| formula | case | functional | remark | result |
|---|---|---|---|---|
| α-cristobalite SiO2(101) with 4.9 single silanols per nm² | band of the Si-O stretch of O bonded to Hf and Si (mixed with the antisymmetric Hf-O stretch of O bonded to Hf and Si; the lower in wavenumber of 2 such; one mode per cell) at the reacting site after the step Hf-O-H* + SiMe3(NMe2) → Hf-O-SiMe3* + HNMe2 (earlier: HfCl4 binds at O-H and loses Cl as HCl, then H2O replaces the grafted group's Cl with OH, releasing HCl (three times)), 1.6 nm² cell | rev-vdW-DF2 | another conformer than in r2SCAN+rVV10; the product may have lower forms | average length of the bonds undergoing the stretching vibration 1.673 Å |
| β-Si3N4(0001) with 6.0 NH2/nm² and 6.0 NH/nm² | band of the N-H stretch of weakly hydrogen-bonded NH2 bonded to Si (one mode per cell) at the reacting site after the step N-H* + HfI4 → N-HfI3* + HI, 1.5 nm² supercell | r2SCAN+rVV10 | the product may have lower forms | average length of the bonds undergoing the stretching vibration 1.016 Å; bond-parallel Cartesian force constant k∥ between the two bonded atoms 40.1 eV/Å² |
| otherwise bare Si(001)(2×1) capped by a single Ge layer | band of the symmetric Si-H stretch of SiH2 bonded to two Ge (one mode per cell) at the reacting site before the step SiH2* → SiH* + H* (bridging neighbouring atoms of two dimers in one row (Ge and Ge)), 2.4 nm² supercell | r2SCAN+rVV10 | - | average length of the bonds undergoing the stretching vibration 1.491 Å; bond-parallel Cartesian force constant k∥ between the two bonded atoms 16.2 eV/Å² |
| bare molybdenum (110) substrate | band of the Ga-C stretch of CH3 bonded to Ga and Mo (one mode per cell) at the reacting site after the step GaMe3 → GaMe2* + Me*, 1.1 nm² supercell | r2SCAN+rVV10 | the product may have lower forms | average length of the bonds undergoing the stretching vibration 2.050 Å; bond-parallel Cartesian force constant k∥ between the two bonded atoms 6.6 eV/Å² |
| O/Ru(0001) at θ = 1/4 ML, hcp hollow sites, (2×2) | band of the C-C stretch of CH bonded to two C and Pt (mixed with the bend of CH bonded to two C and Pt; C-C stretch of CH2 bonded to C and Ru; the 4th highest in wavenumber of 4 such; one mode per cell) at the reacting site after the step Pt(MeCp)Me3 → C9H15Pt* + H* (Pt(MeCp)Me3 dissociates at a C-H bond of the ring's methyl), 1.0 nm² supercell | GGA-PBEsol | the product may have lower forms | average length of the bonds undergoing the stretching vibration 1.428 Å |
| hydroxylated (-111)-oriented monoclinic HfO2 surface with 2.3 × 10¹⁴ terminal and 2.3 × 10¹⁴ bridging OH per cm² | band of the antisymmetric Al-C stretch of CH2 bonded to Al and C (mixed with the bend of OH bonded to Al and Hf; one mode per cell) at the reacting site after the step O-H* + AlEt3 → O-AlEt2* + C2H6, 1.3 nm² supercell | GGA-PBEsol | the product may have lower forms | average length of the bonds undergoing the stretching vibration 1.990 Å |
| pristine (0001) facet of alpha-Al2O3 | band of the antisymmetric N-C stretch of CH3 bonded to N (the higher in wavenumber of 2 such; one mode per cell) at the reacting site after the step SiMe2(NMe2)2 → SiMe2(NMe2)* + NMe2*, 1.4 nm² supercell | rev-vdW-DF2 | other bonds also changed, which the equation doesn't show; the product may have lower forms | average length of the bonds undergoing the stretching vibration 1.447 Å |
| hydrogen-terminated Si-face 4H-SiC(0001) surface (one H on each surface Si) | band of the symmetric Hf-N stretch of N bonded to two C and Hf (mixed with the rock of CH3 bonded to N; symmetric N-C stretch of CH3 bonded to N; one mode per cell) at the reacting site after the step Si-H* + Hf(NMe2)4 → Si-Hf(NMe2)3* + HNMe2, 1.0 nm² supercell | r2SCAN+rVV10 | the product may have lower forms | average length of the bonds undergoing the stretching vibration 2.020 Å; bond-parallel Cartesian force constant k∥ between the two bonded atoms 18.8 eV/Å²; fraction of the band's vibrational character from the assigned motion 38 % |
| amorphous InGaZnO4 surface model (OH coverage = 6.9 nm⁻²) | band of the O-H stretch of OH bonded to Ga (one mode per cell) at the reacting site after the step O-AlCl2* + H2O → O-AlCl(OH)* + HCl (earlier: AlCl3 monomer binds at O-H and loses Cl as HCl), 1.2 nm² supercell | GGA-PBEsol | one small patch, and a learned potential made the glass; the product may have lower forms | average length of the bonds undergoing the stretching vibration 0.972 Å |
| otherwise H-terminated Ge(110) | band of the Ge-H stretch of GeH bonded to three Ge (2 modes per cell) beside the reacting site before the step H2S(g) → SH* + H* (at two bonded surface atoms (bare Ge and bare Ge)), 1.4 nm² supercell | rev-vdW-DF2 | - | average length of the bonds undergoing the stretching vibration 1.563 Å |